DFT results

cerium fluorosulfide (CeSF) (space group P4/nmm, #129); GGA-PBEsol; density ρ 6.111 g/cm^3; mean nearest-neighbor separation 2.634 Å; cell length a 3.882 Å; lattice parameter c 6.896 Å; average of the 4 shortest interatomic distances from the Ce site 2.529 Å [experiment: density = 5.67 g/cm³ (tetragonal PbFCl type, X-ray density), a = 4.01, c = 6.95 Å (PbClF type)]
In₂AgP (space group Cmcm, #63); GGA-PBEsol; density ρ 7.165 g/cm^3; mean nearest-neighbor separation 2.590 Å; cell length a 10.36 Å; b-axis length 5.939 Å; lattice parameter c 5.552 Å; average of the 15 shortest interatomic distances from the In site 3.349 Å
ordered Sr₀.₅Ca₀.₅Ti₂O₅ (space group P1, #1); r²SCAN; density ρ 3.820 g/cm^3; mean nearest-neighbor separation 1.888 Å; cell length a 5.664 Å; b-axis length 5.739 Å; lattice parameter c 7.309 Å; mean first-shell distance at the Ti site 1.909 Å
Mo₄Ru₅Al (space group P4/mmm, #123); r²SCAN; density ρ 10.59 g/cm^3; mean nearest-neighbor separation 2.668 Å; cell length a 2.831 Å; lattice parameter c 17.92 Å; mean first-shell distance at the Mo site 2.830 Å
La₃Te₄ (space group R3̄m, #166); r²SCAN+rVV10; density ρ 5.818 g/cm^3; mean nearest-neighbor separation 3.173 Å; cell length a 4.607 Å; lattice parameter c 43.19 Å; mean first-shell distance at the Te site 3.243 Å
PbBi₂S₄ (space group Cmcm, #63); r²SCAN; density ρ 6.795 g/cm^3; mean nearest-neighbor separation 2.800 Å; cell length a 4.030 Å; b-axis length 13.24 Å; lattice parameter c 13.80 Å; average of the 6 shortest interatomic distances from the Pb site 3.061 Å [experiment: PbBi2S4 (galenobismutite, Pnma): density = 7.04 g/cm³]
CuCrSnSe₄ (space group Imma, #74); r²SCAN; density ρ 5.905 g/cm^3; mean nearest-neighbor separation 2.480 Å; cell length a 7.539 Å; b-axis length 7.667 Å; lattice parameter c 10.71 Å; average of the 6 shortest interatomic distances from the Cr site 2.570 Å [experiment: CuCrSnSe4 (cubic, Fd-3m): density = 5.94 g/cm³ (directly measured density)]
Sc6Bi4SeS (space group C2); r²SCAN; density ρ 6.880 g/cm^3; mean nearest-neighbor separation 2.806 Å; cell length a 7.164 Å; b-axis length 12.30 Å; lattice parameter c 7.062 Å; angle β between the conventional lattice vectors a and c 109.3 °